## wurtzite GaN with B on 25% of the cation sites, stress-free, one quasi-random Ga36B12N48 cell, lowest unconstrained path found for polarization reversal in 48 formula units
PBEsol results
remark: not checked against measurements
transition-state energy for polarization switching, relative to the initial polar state: 94.0 meV per formula unit

## Br–La pair (neutral atoms, isolated), CM-frame energies, classical scattering off the repulsive wall of the lowest electronic state found
scalar-relativistic LDA results
remark: not checked against measurements
diffusion cross-section Q⁽¹⁾ at E = 100 eV: 5.47 Å²
diffusion cross-section Q⁽¹⁾ at E = 300 eV: 3.36 Å²
diffusion cross-section Q⁽¹⁾ at E = 1000 eV: 1.81 Å²
diffusion cross-section Q⁽¹⁾ at E = 3000 eV: 0.958 Å²